DFT results

[transition-state theory on HSE06-D3(BJ)//r2SCAN+rVV10] a-HfO2 slab with 6.7 surface OH per nm², trimethoxy(propyl)silane adsorbed, supercell area 1.19 nm², p_gas = 10 Pa (remark: not checked against measurements; one patch of a glass that a learned potential made): log10(equilibrium coverage) of the molecularly adsorbed species at 250 °C, as a fraction of sites and with reactions neglected = -1.9
[transition-state theory on ωB97M-V//r2SCAN+rVV10] amorphous SiO2 with 4.1 OH per nm², (cyclopentadienyl)trimethoxohafnium adsorbed on a full inhibitor layer of (dimethylamino)trimethylsilane (bound by SiMe3(NMe2) + H* → SiC3H9* + C2H7N; 2.8 per nm²), less one molecule per cell,, 1.45 nm² cell, gas at 10 Pa (remark: not checked against measurements; one patch of a glass that a learned potential made; the slab has a lower form; with estimated vibrations): log10(equilibrium coverage) of the molecularly adsorbed species at 250 °C, as a fraction of sites and with reactions neglected = -7.2
[transition-state theory on optB88-vdW//r2SCAN+rVV10] clean TiN (100) facet, RuO4 adsorbed on a full inhibitor layer of butylphosphonic acid (bound by BuPO3H2 → PC4H10O3* + ½ H2; 5.6 per nm²), supercell area 1.78 nm², p_gas = 10 Pa (remark: not checked against measurements; its electronic state is in doubt; the adsorbed precursor is ionized, so this holds only at about one per cell; with estimated vibrations): log10(equilibrium coverage) of the molecularly adsorbed species at 250 °C, as a fraction of sites and with reactions neglected = -4.3
[transition-state theory on rev-vdW-DF2//r2SCAN+rVV10] a-Al2O3 slab with 7.2 surface OH per nm², bis(cyclopentadienyl)dihydridomolybdenum adsorbed on a full inhibitor layer of (dimethylamino)trimethylsilane (bound by SiMe3(NMe2) + H* → SiC3H9* + C2H7N; 2.7 per nm²), less one molecule per cell,, supercell area 1.11 nm², p_gas = 10 Pa (remark: not checked against measurements; one patch of a glass that a learned potential made; the slab has a lower form; with estimated vibrations): log10(equilibrium coverage) of the molecularly adsorbed species at 250 °C, as a fraction of sites and with reactions neglected = -6.5